At the r²SCAN+rVV10 level, the reaction P-O + H2O → P-OH + H-O of one molecule with one P-O bond in P2O5-SiO2 glass with an atomic ratio Si:P of 8:1 (model composition Si32P4O74) (at one 1.56 Å bond picked for a low transition state, with the attacked P bonded to 4 O, and the leaving O to 1 P and 1 Si at an angle of 153° to the bond, before the molecule comes) (remark: the glass is a bond-switching model) shows a Bader effective charge of the P being attacked of 3.76 e and a net atomic charge of the leaving O from Bader analysis of -1.61 e.

At the a collision-limit estimate on r²SCAN-D4//PBE0-D3(BJ) level, the gas-phase reaction ScHCl2 → ScCl2 + H (remark: not checked against measurements) shows a maximum possible log10 k∞ at 200 °C, k∞ in s⁻¹ of -15.1, a maximum possible log10 k∞ at 300 °C, k∞ in s⁻¹ of -9.7 and a maximum possible log10 k∞ at 400 °C, k∞ in s⁻¹ of -5.9.

At the PBEsol level, Ca-substituted wurtzite ZnO (41.7% cation-site substitution) (stress-free, one quasi-random Zn28Ca20O48 cell, single domain) (remark: the same calculation in r2SCAN+rVV10 missed its lab check; uncertain, as one strain is very soft) shows a piezoelectric tensor component d33 of 105.6 pm/V, a piezoelectric tensor component d31 of -41.3 pm/V and a piezoelectric tensor component d15 of -10.5 pm/V.

According to r²SCAN+rVV10 on r²SCAN geometries, an extra Ru atom in amorphous HfO2 (charge -1, Fermi level at mid-gap, mean over cells' lowest sites) (remark: not checked against measurements; a learned potential made the glass; the glass settled further in some cells) has an E_sol vs. bulk Ru of 4.31 eV and a solution energy relative to a free Ru atom of -2.36 eV.

At the r²SCAN on r²SCAN+rVV10 geometries level, the reaction Ga-O + H2O → Ga-OH + H-O of one molecule with one Ga-O bond in amorphous phase of Ga2O3 (at one 1.84 Å bond picked as typical, with the attacked Ga bonded to 5 O, and the leaving O to 3 Ga at angles of 99° and 129° to the bond) (remark: the same calculation in r2SCAN+rVV10 missed its lab check on reaction energies; a learned potential made the glass; other bonds change too; the search is unsure in glasses with a metal; the attacked bond doesn't fully break) shows an energy change on reaction, starting from the free gas and the gas-free glass (negative when favoured) of -0.14 eV.

At the ωB97M-V//ωB97X-D3(BJ) level, the gas-phase dissociation n-C4F9 → C2F5 + C2F4 (parent molecule: nonafluorobutyl radical) (remark: not checked against measurements) shows a bond dissociation energy D_0 of 1.57 eV.

According to rev-vdW-DF2, the reaction Ti(N(CH3)2)2Cl2* → Ti(CH3NCH2)(N(CH3)2)Cl2* + H* on Al-terminated γ-TiAl(110) (remark: this method missed its lab check) has a reaction barrier measured from the adsorbed reactant of 1.35 eV and an ETS − E(gas-phase reactant) of -0.97 eV.

At the LAK on r²SCAN geometries level, an O atom (bonded to 1 Ga and 3 Zn; 3.66 Å from the defect) at an O vacancy (charge +2; the missing O was bonded to 1 In, 1 Ga and 2 Zn; nearest metals Ga at 2.0 Å, Zn at 2.1 Å, Zn at 2.6 Å, In at 2.7 Å and Zn at 3.2 Å) in a-In–Ga–Zn–O with cation ratio In:Ga:Zn = 1:1:4 (remark: such values missed their lab check; a learned potential made the glass; includes a lasting rearrangement of the glass) shows a C_Q(¹⁷O) of 2.00 MHz.

According to PBEsol + defect scattering theory, the Cu_Ni defect in NiAl (Pm-3m) (remark: not checked against measurements) has a residual resistivity per atomic percent in the dilute limit of 0.689 μΩ cm per at.%.

According to HSE06-D3(BJ)//r²SCAN+rVV10, the reaction Zr* + CO(g) → Zr(CO)* at a top Zr atom (originally bonded to 6 F) on β-ZrF4 (100) surface (1.54 nm² cell) (remark: not checked against measurements) has a reaction energy for uptake of the ligand of -0.41 eV.

At the HSE06 level, polar orthorhombic (Pca21) ZrO2 with Ti on 18.8% of the cation sites (stress-free, one quasi-random Zr26Ti6O64 cell) (remark: not checked against measurements) shows a calculated electronic band gap (counting any defect levels) of 4.7 eV.

At the RPBE + defect scattering theory level, the Mg_Al defect in RhAl (Pm-3m) (remark: not checked against measurements) shows a residual resistivity per atomic percent in the dilute limit of 0.713 μΩ cm per at.%.

According to HSE06-D3(BJ)//r²SCAN+rVV10, the etch step (*O)2SiF2 + HF(g) + HF(g) → (*O)SiF3 + *OH + HF(g) (HF breaking the Si-O back bond, with a second HF as the proton's relay; once the site has reacted with 1 HF) on amorphous SiO2 with 1.4 free OH per nm² (at the Si that starts bonded to F at 1.58, F at 1.58, O at 1.59 and O at 1.60 Å, whose 1.60 Å bond breaks, 1.45 nm² cell) (remark: one patch of a glass that a learned potential made; one site of one small amorphous model; the surface is metastable, as it has a lower form) has a calculated energy gap Eg of the thin slab with its surface states prior to the reaction of 7.01 eV, a highest occupied level of the slab relative to the vacuum level before reaction of -9.08 eV, a lowest unoccupied orbital energy of the initial slab on the absolute vacuum scale of -2.07 eV, a calculated electronic band gap of the thin slab in the transition structure, with surface states included of 6.97 eV, a calculated Eg (thin slab with surface states, after the step, any gaseous product desorbed) of 7.09 eV and a vacuum-referenced energy of the slab's highest occupied state after reaction and desorption of any volatile product of -9.08 eV.

At the r²SCAN level, an In atom (bonded to 6 O; 3.64 Å from the defect) at an O vacancy holding one H (charge +1; as H on metal; the missing O was bonded to 3 In and 1 Ga; nearest metals Ga at 1.7 Å, In at 2.3 Å, In at 2.6 Å, In at 2.7 Å and In at 3.3 Å) in amorphous In-Ga-Zn oxide (In:Ga:Zn = 3:1:1) (remark: not checked against measurements; a learned potential made the glass; without the cell's charged background, about 0.2 eV higher per unit of positive charge; with the core hole its sign may differ) shows an initial-state In 1s core-level shift (CLS) from the mean In binding energy in the defect-free film of -0.06 eV and an initial-state indium 1s core-electron binding energy minus that of the same atom without the defect of -0.03 eV.

At the r²SCAN + one-dimensional multiphonon theory with HSE06 coupling level, the Rh_Ga defect in InGaZnO4 (P2/m) (with its cations ordered, net spin 0 μB at charge +2 and 1 μB at charge +1) (remark: a lower electronic state was found; one charge would lose its carrier to a band; from an extrapolated curve; other routes probably dominate; depends on where the coupling is taken; such values missed their lab check badly, and real capture can be far faster) shows an electron trapping cross-section at 300 K, direct multiphonon mechanism, trap charge +2 before capture of 3.8e-18 cm².

At the LAK on r²SCAN geometries level, an H atom (neighbours Zn at 1.68 Å (which has 4 O); nearest O at 2.27 and 2.62 Å) at interstitial H (charge 0; as H on metal; nearest metals Zn at 1.7 Å, Ga at 2.5 Å, In at 2.8 Å, Ga at 2.9 Å and In at 2.9 Å) in a-In–Ga–Zn–O with cation ratio In:Ga:Zn = 3:2:1 (remark: a learned potential made the glass; this form is never the stable one in HSE06) shows an atomic s spin population ρs in the PAW sphere of 0.213 electrons.